{"formula": "tetragonal Sc7In3N2", "sg": "I4/mmm", "case": "(001) surface plane", "xc": "DFT-r2SCAN", "surface energy [J/m²]": 0.68}
{"formula": "orthorhombic Ta6Nb5Rh", "sg": "Immm", "case": "(100) surface plane", "xc": "DFT-r2SCAN", "surface energy [J/m²]": 2.47}
{"formula": "monoclinic Tl4SiS4", "sg": "Cc", "case": "(22-1) surface plane", "xc": "r²SCAN+rVV10", "surface energy [J/m²]": 0.30}
{"formula": "chalcopyrite-type ZnGeP2", "case": "(001) surface plane", "xc": "DFT-r2SCAN", "surface energy [J/m²]": 1.00}